Computed values

Li2BaCaP2 (#12) / GGA-PBEsol / a-axis length 7.600 Å / cell parameter along the b axis 4.388 Å / unit-cell edge length c 7.679 Å / volumetric mass density 3.284 g/cm3 / mean distance to the closest neighbouring atom 2.737 Å / Ca–neighbour distance averaged over the 12 closest atoms 2.954 Å